DFT results

SrPd5 (P6/mmm), La substituting for Sr, 1 in 6 | AM05 (remark: doubtful: it includes the strain energy of another functional's geometry) | substitution energy -1.41 eV
TaMoN2 (P-3m1), neutral Ta vacancy, 36-atom cell | DFT (r2SCAN) | electronic density of states near the Fermi level (within about 0.4 eV) 0.307 states/eV per atom
OsSbS (P21/c), (001) surface, 5.8 Å film | DFT (PBEsol) | mean nearest-neighbour (NN) spacing 2.363 angstrom | height difference between the highest and lowest nuclei in the film 3.946 angstrom | closest atom–atom distance 2.258 angstrom
SrScSi₄ (I4̄m2, no. 119) | DFT-LDA (remark: doubtful: it includes the strain energy of another functional's geometry) | formation energy per atom -0.39 eV/atom
BiSbSTe₂ (R3m, no. 160) | r2SCAN+D3(BJ) (remark: doubtful: it includes the strain energy of another functional's geometry) | formation energy per atom -0.21 eV/atom
Na₄AgCl₅ (Immm, no. 71), I-for-Cl substitution (ICl) (site 2 of 3), 1 in 15 | PET-OMat-S+D3(BJ) (machine-learned potential) | substitution energy 1.03 eV
Ga2SeS, neutral Ga vacancy (next to 1 Ga and 3 S) in a sheet, 36-atom cell, from the pure elements | SevenNet-l3i5 (machine-learned potential) | formation enthalpy 2.04 eV
FeRh₂Ni (P6̄m2, no. 187), (112̄0) surface, 3.9 Å film | DFT (PBEsol) (remark: doubtful) | electronic density of states near the Fermi level (within about 0.2 eV) 2.355 states/eV per atom
YAl₃P₃N (Cm, no. 8) | MACE-MPA-0 (machine-learned potential) | volume 19.8 Å3/atom
In₅AlN₆ (P31m, no. 157), (101̄0) surface, 15.6 Å film | DFT (PBEsol) | mean nearest-neighbour (NN) spacing 2.030 angstrom | height difference between the highest and lowest nuclei in the film 14.19 angstrom | closest atom–atom distance 1.875 angstrom
In₄AlP₄Sb (Cm, no. 8), (010) surface, 4.2 Å film | DFT (PBE) | E_vac − E_CBM 3.63 eV
bismuth antimonide (BiSb) (R3m, no. 160), (112̄0) surface, 6.6 Å film | PBE+D3(BJ) | computed electronic band gap 0.15 eV
In₆Se₅S (Cm, no. 8), 2D sheet, 1 layer | SevenNet-l3i5+D3(BJ) (machine-learned potential) | energy of cleavage 0.27 J m⁻²
RbLaO2 (R-3m), neutral Rb vacancy, 28-atom cell | PBE+D4 | net spin magnetic moment per cell 1 Bohr magnetons | largest local magnetic moment (spin contribution) 0.105 Bohr magnetons
chromium trifluoride (CrF₃) (R3̄c, no. 167), neutral F vacancy (VF), 32-atom cell, F-rich | DFT (r2SCAN) | formation enthalpy 5.20 eV
silicon nitride (Si₃N₄), (0001) slab, about 7 Å thick | DFT (r2SCAN) | computed electronic band gap 2.36 eV
BaLi2GeS4 (I-42m), (100) surface, 16.7 Å film | DFT (r2SCAN) | mean nearest-neighbour (NN) spacing 2.400 angstrom | height difference between the highest and lowest nuclei in the film 16.01 angstrom | closest atom–atom distance 2.192 angstrom
ordered Ge₁.₅Si₁.₅N₄ (P6̄, no. 174), neutral Si on the Ge site (SiGe), 28-atom cell | B3LYP | computed largest energy gap near the Fermi level 5.121 eV | computed electronic gap between occupied and empty levels 5.121 eV
BaPb₃ (R3̄m, no. 166), (0001) surface, 5.7 Å film | DFT (PBE) | electronic density of states near the Fermi level (within about 0.2 eV) 0.458 states/eV per atom
MgPbO₂ (P4/nmm, no. 129), (100) surface, 9.6 Å film | vdW-DF-cx (remark: doubtful: it includes the strain energy of another functional's geometry) | γ_surf 0.93 J m⁻²
InGaB₂P₂Sb₂ (P3m1, no. 156) | DFT-LDA | lattice parameter along the a axis 3.781 angstrom | unit cell dimension c 25.57 angstrom
ScSbSe₂Te (R3m, no. 160), 2D sheet, 1 layer | DFT (r2SCAN) (remark: doubtful) | VBM depth below vacuum 5.91 eV
Pd₄Ni₂Ge₃ (Amm2, no. 38) | DFT (PBEsol) | formation energy per atom -0.50 eV/atom
HfThSi₂O₈ (I4̄m2, no. 119) | r2SCAN+rVV10 | volume 12.0 Å3/atom